| Compound | Space group | System | Functional | Computed largest eigenvalue gap in the neighborhood of the Fermi level [eV] | Computed highest occupied to lowest unoccupied eigenvalue gap [eV] |
|---|---|---|---|---|---|
| Ti2Ga2O7 | No. 14 | neutral oxygen vacancy (V_O) (site 1 of 4), supercell of 44 atoms | DFT-PBEsol | 2.328 | 0.887 |